- B4F4GeO6Sn (Cm): HSE06 (remark: doubtful: it includes the strain energy of another functional's geometry) energy of mixing from SnB2O3F2 and GeB2O3F2 in the P31m structure 0.737 meV/atom